Calculated properties

| crystal | symmetry | system | theory | result |
|---|---|---|---|---|
| orthorhombic tungsten disilicide | #62 | -1.6% biaxial strain in the (001) plane | PET-OMat-S (machine-learned potential) | total energy per atom referenced to zero strain 9.844 meV atom⁻¹; mean in-plane stress σ∥ (positive = tensile) -7.031 GPa |
| tetragonal Ba₂LiO₆Pt | #139 | - | r2SCAN | DOS near EF (about ±0.4 eV) 0.710 states/eV per atom |
| monoclinic As₃HfNi₄PTiZr | #6 | +2% biaxial strain in the (001) plane | r2SCAN-L | calculated energy gap 0.0 eV |
| tetragonal Fe₅GaSi₂ | #139 | - | LDA | lowest optical-branch frequency at the BZ center (negative for an imaginary mode) 158.0 cm-1 |
| U2W | I4/mmm | - | PBEsol+D3(BJ)-ATM+SOC | ΔEf 0.2 eV atom⁻¹ |
| monoclinic ordered ZrS₁.₅Se₀.₅ | #12 | - | PET-MAD-S 1.6+D3(BJ) (machine-learned potential) | ΔEf -1.8 eV atom⁻¹ |
| rhombohedral Cd₂MgTe₇Zn₄ | #160 | - | r2SCAN | directionally averaged hole effective mass (harmonic mean) 0.316 m₀ |
| chalcopyrite magnesium germanium phosphide | - | - | r2SCAN | mean atomic volume 22 A^3/atom |